At the HSE06 level, substitutional As on the Se site (AsSe) (site 2 of 2) in a sheet of ordered MoS0.5SeTe0.5 (on 1 of 12 sublattice sites) shows a calculated max. energy gap near EF of 1.580 eV and a calculated occupied-unoccupied gap of 0.000 eV.
At the HSEsol level, substitutional Hg on the Zn site (HgZn) in Zn2AgMgSe4 (space group I-42m, tetragonal) (on 1 of 8 sublattice sites) shows a N(E) within ~0.4 eV of EF of 0.433 states/eV per atom.
At the SevenNet-0 (machine-learned potential) level, BiCdTl3 (space group P21/m, monoclinic) (remark: doubtful: it relaxed to a cell whose proportions differ from the given one's by over 8%) shows a volume per atom of 30.7 Å³ per atom.
According to PBEsol, substitutional Au on the Pd site (AuPd) (next to 8 Fe and 4 Pd) in Ni3Pd2Fe2Mn3 (space group P4mm, tetragonal) (12.5% Au-doped) has a N(E) within ~0.4 eV of EF of 0.843 states/eV per atom, a near-EF spin polarization of -38.69 %, a total spin moment ms of the cell of 77.28 μ_B and a largest local magnetic moment (spin contribution) of 3.569 μ_B.
At the PBEsol level, InBa2SbSe5 (space group P21, monoclinic) shows a cell length a of 4.279 angstrom, a b-axis length of 12.98 angstrom, a lattice constant c of 9.680 angstrom and a β (conventional cell) of 102.7 °.
At the r2SCAN level, VTa3 (space group Fm-3m, cubic) shows a N(E) within ~0.2 eV of EF of 1.459 states/eV per atom and a mean Fermi velocity ⟨vF⟩ of 4.769 10⁵ m/s.
According to AK13, Zr6CI12 (space group R-3, rhombohedral) has a calculated max. energy gap near EF of 1.219 eV and a calculated occupied-unoccupied gap of 0.541 eV.
According to LDA, substitutional Fe on the In site (Fe_In) in VInO4-V (on 1 of 4 sublattice sites) has a total spin moment ms of the cell of 5 μ_B and a largest local magnetic moment (spin contribution) of 3.773 μ_B.